DFT results

When the reaction [C2H5S]* + HfCp(NMe2)3 → NMe2* + [C2H5S]Hf(C5H5)(NMe2)2 (HfCp(NMe2)3 = (cyclopentadienyl)tris(dimethylamido)hafnium) at a full inhibitor layer of ethanethiol (bound by EtSH + OH* → C2H5S* + H2O; 3.3 per nm²), less one molecule per cell, on amorphous HfO2 with 6.7 OH/nm² (1.19 nm² supercell, gas pressure 10 Pa) is calculated with transition-state theory on HSE06-D3(BJ)//r²SCAN+rVV10 (remark: not checked against measurements; a lower path may exist; from a constrained structure, not a true saddle; one patch of a glass that a learned potential made; the products lie above the transition state; with estimated vibrations), the Arrhenius activation energy of the reaction from the adsorbed state (250 °C) is 1.10 eV, the log10 of the rate constant of the reaction from the adsorbed state in s⁻¹ (250 °C) is -2.5, the log10 of the reverse rate constant in s⁻¹ (250 °C) is 5.4 and the log10 of the reaction probability per collision (250 °C) is -8.6.
When the reaction O-H* + Hf(NMe2)4 → O-Hf(NMe2)3* + HNMe2 (Hf(NMe2)4 = tetrakis(dimethylamido)hafnium) at a full inhibitor layer of pivalic acid (bound by tBuCOOH + OH* → C5H9O2* + H2O; 2.8 per nm²) on amorphous SiO2 with 4.1 OH/nm² (1.45 nm² supercell, gas pressure 10 Pa) is calculated with transition-state theory on optB88-vdW//r²SCAN+rVV10 (remark: not checked against measurements; an unconfirmed saddle; one patch of a glass that a learned potential made; the slab has a lower form; with estimated vibrations), the Arrhenius activation energy of the reaction from the adsorbed state (250 °C) is 0.60 eV, the log10 of the rate constant of the reaction from the adsorbed state in s⁻¹ (250 °C) is 1.9, the log10 of the reverse rate constant in s⁻¹ (250 °C) is 10.4 and the log10 of the reaction probability per collision (250 °C) is -7.3.
When the reaction [C4H9O3P]H* + RuO4 → [C4H9O3P]ORuO2(OH)* at a full inhibitor layer of butylphosphonic acid (bound by BuPO3H2 → PC4H10O3* + ½ H2; 5.6 per nm²) on pristine TiN(100) (1.78 nm² supercell, gas pressure 10 Pa) is calculated with transition-state theory on r²SCAN+rVV10 (remark: not checked against measurements; an unconfirmed saddle; its electronic state is in doubt; the adsorbed precursor is ionized, so this holds only at about one per cell; with estimated vibrations), the Arrhenius activation energy of the reaction from the adsorbed state (250 °C) is 1.36 eV, the log10 of the prefactor of the reaction from the adsorbed state in s⁻¹ (250 °C) is 10.8 and the log10 of the rate constant of the reaction from the adsorbed state in s⁻¹ (250 °C) is -2.3.
We ran transition-state theory on ωB97M-V//r²SCAN+rVV10 on the reaction O-H* + HBpin → O-B(pin)* + H2 (HBpin = pinacolborane) on amorphous Al2O3 with 7.2 OH/nm² (1.11 nm² supercell, gas pressure 10 Pa) (remark: r2SCAN+rVV10 missed its lab check on sticking probabilities; a higher saddle may lie on the way; includes a surface proton's move; one patch of a glass that a learned potential made; other bonds change too; the slab has a lower form) and found that its Arrhenius activation energy of the reaction from the adsorbed state (250 °C) is 0.96 eV and its log10 of the rate constant of the reaction from the adsorbed state in s⁻¹ (250 °C) is 3.3.
We ran transition-state theory on optB88-vdW//r²SCAN+rVV10 on the reaction Mo(NtBu)2(NMe2)2 → Mo(NtBu)2(NMe2)* + NMe2* (Mo(NtBu)2(NMe2)2 = bis(tert-butylimido)bis(dimethylamido)molybdenum) on bare Cu(111) (1.48 nm² cell, gas at 10 Pa) (remark: r2SCAN+rVV10 missed its lab check on sticking probabilities) and found that its Arrhenius activation energy of the reaction from the adsorbed state (250 °C) is 0.75 eV, its log10 of the rate constant of the reaction from the adsorbed state in s⁻¹ (250 °C) is 6.5, its log10 of the reverse rate constant in s⁻¹ (250 °C) is 1.0 and its log10 of the forward rate per site in s⁻¹, ignoring the reverse reaction (250 °C) is 1.2.
We ran transition-state theory on r²SCAN+rVV10 on the reaction Ru(tmm)(CO)3 → Ru(tmm)(CO)2* + CO* (Ru(tmm)(CO)3 = tricarbonyl(trimethylenemethane)ruthenium) at a full inhibitor layer of benzenethiol (bound by PhSH → C6H5* + S* + ½ H2; 1.9 per nm²), less one molecule per cell, on bare (0001) face of ruthenium (1.57 nm² supercell, gas pressure 10 Pa) (remark: not checked against measurements; from a constrained structure, not a true saddle; with estimated vibrations) and found that its Arrhenius activation energy of the reaction from the adsorbed state (250 °C) is 0.38 eV, its log10 of the prefactor of the reaction from the adsorbed state in s⁻¹ (250 °C) is 13.1, its log10 of the rate constant of the reaction from the adsorbed state in s⁻¹ (250 °C) is 9.5, its log10 of the reverse rate constant in s⁻¹ (250 °C) is 9.0 and its log10 of the forward rate per site in s⁻¹, ignoring the reverse reaction (250 °C) is 4.2.
We ran transition-state theory on r²SCAN+rVV10 on the reaction [C6H5N]H* + MoOF4 → [C6H5N]MoOF3* + HF at a full inhibitor layer of aniline (bound by aniline → C6H6N* + ½ H2; 2.6 per nm²) on bare (110) face of molybdenum (1.54 nm² supercell, gas pressure 10 Pa) (remark: not checked against measurements; each molecule is taken to wait as the bound ion; the adsorbed precursor is ionized, so this holds only at about one per cell; with estimated vibrations) and found that its Arrhenius activation energy of the reaction from the adsorbed state (400 °C) is 1.86 eV, its log10 of the prefactor of the reaction from the adsorbed state in s⁻¹ (400 °C) is 12.0 and its log10 of the rate constant of the reaction from the adsorbed state in s⁻¹ (400 °C) is -1.9.
We ran transition-state theory on rev-vdW-DF2//r²SCAN+rVV10 on the reaction [C2HN3]H* + RuO4 → [C2HN3]ORuO2(OH)* at a full inhibitor layer of 1,2,4-triazole (bound by triazole + NH2* → C2H2N3* + NH3; 3.4 per nm²) on amorphous Si3N4 with 4.3 NH2 and 4.3 NH per nm² (1.16 nm² cell, gas at 10 Pa) (remark: not checked against measurements; its edge-sharing tetrahedra may be unusually reactive; one patch of a glass that a learned potential made; the slab has a lower form; with estimated vibrations) and found that its Arrhenius activation energy of the reaction from the adsorbed state (250 °C) is 1.08 eV, its log10 of the rate constant of the reaction from the adsorbed state in s⁻¹ (250 °C) is 1.3, its log10 of the reverse rate constant in s⁻¹ (250 °C) is -6.2 and its log10 of the reaction probability per collision (250 °C) is -10.5.
When the reaction Si-H* + Mo(PhEt)2 → Si-Mo(PhEt)(PhEt·H)* (Mo(PhEt)2 = bis(ethylbenzene)molybdenum) on 2×1-reconstructed Si(100) with both atoms of each dimer terminated by one H apiece (1.18 nm² supercell, gas pressure 10 Pa) is calculated with transition-state theory on HSE06-D3(BJ)//r²SCAN+rVV10 (remark: r2SCAN+rVV10 missed its lab check on sticking probabilities; a lower path may exist; an electron probably moves on adsorption; crowded by its periodic images; the saddle may be that of another motion), the Arrhenius activation energy of the reaction from the adsorbed state (250 °C) is 1.47 eV and the log10 of the rate constant of the reaction from the adsorbed state in s⁻¹ (250 °C) is -1.9.
When the reaction OH* + BuSH → SBu* + H2O (BuSH = butanethiol) on GaN(0001), with OH on three in four of the top Ga atoms and H2O on the rest (1.05 nm² cell, gas at 10 Pa) is calculated with transition-state theory on r²SCAN+rVV10 (remark: this method missed its lab check on sticking probabilities; a lower path may exist; other bonds change too; the polar slab has an unscreened field; the slab has a lower form), the Arrhenius activation energy of the reaction from the adsorbed state (250 °C) is 1.03 eV, the log10 of the prefactor of the reaction from the adsorbed state in s⁻¹ (250 °C) is 10.6, the log10 of the rate constant of the reaction from the adsorbed state in s⁻¹ (250 °C) is 0.6, the log10 of the reverse rate constant in s⁻¹ (250 °C) is 2.3 and the log10 of the reaction probability per collision (250 °C) is -11.5.
We ran transition-state theory on optB88-vdW//r²SCAN+rVV10 on the reaction Hf(NO3)4 → Hf(NO3)3* + NO3* on hydroxylated m-ZrO2(-111) with 4.5 × 10¹⁴ bridging OH/cm² (1.33 nm² supercell, gas pressure 10 Pa) (remark: r2SCAN+rVV10 missed its lab check on sticking probabilities; a higher saddle may lie on the way; includes a rearrangement of the surface; the adsorbed molecule has a nearly broken bond) and found that its Arrhenius activation energy of the reaction from the adsorbed state (250 °C) is 0.76 eV, its log10 of the rate constant of the reaction from the adsorbed state in s⁻¹ (250 °C) is 6.5 and its log10 of the forward rate per site in s⁻¹, ignoring the reverse reaction (250 °C) is 4.0.
When the reaction AlMe2(OiPr) → AlMe(OiPr)* + Me* (AlMe2(OiPr) = isopropoxodimethylaluminium) at a full inhibitor layer of acetic acid (bound by AcOH → C2H3O2* + ½ H2; 7.4 per nm²), less one molecule per cell, on bare (110) face of tungsten (1.48 nm² supercell, gas pressure 10 Pa) is calculated with transition-state theory on r²SCAN+rVV10 (remark: not checked against measurements; from a constrained structure, not a true saddle; the inhibitors move aside, over an unknown barrier; with estimated vibrations), the Arrhenius activation energy of the reaction from the adsorbed state (250 °C) is 1.20 eV, the log10 of the prefactor of the reaction from the adsorbed state in s⁻¹ (250 °C) is 10.7, the log10 of the rate constant of the reaction from the adsorbed state in s⁻¹ (250 °C) is -0.8, the log10 of the reverse rate constant in s⁻¹ (250 °C) is -3.2 and the log10 of the reaction probability per collision (250 °C) is -15.1.